{"compound": "α-cristobalite SiO2(101) with 4.9 single silanols per nm²", "system": "band of the bend of CH bonded to two C and Ru (mixed with the Si-O stretch of OH bonded to Ru and Si; the 5th highest in wavenumber of 5 such; 6 modes per cell) at the reacting site after the step O-H* + RuCp2 → O-Ru(C5H5)* + CpH, 1.6 nm² cell", "method": "r2SCAN+rVV10", "remark": "such values missed their lab check in r2SCAN+rVV10; the product may have lower forms", "lowest harmonic frequency in the band [1/cm]": 818, "harmonic wavenumber of the highest mode in the band [1/cm]": 903}